DFT results

Formula & Method & Remark & Result \\
\hline
Pt7Cu/GaN (10-10) interface & r2SCAN with HSE06 band edges & this method failed its lab check & Ec − EF at the interface 1.56 eV; EF − Ev at the interface 1.59 eV \\
TiN/In2AsP (001) interface & r2SCAN & - & interface energy E_int 1.58 J m-2 \\
P43212 SiO2(101) on F-43m YNiBi(110) & r2SCAN+rVV10 with HSE06 band edges & - & VBO (SiO2 relative to YNiBi) -4.66 eV; CBO (SiO2 relative to YNiBi) 2.71 eV \\
Ta2Se/ZnO (10-10) interface & r2SCAN & - & interface energy E_int 0.36 J m-2 \\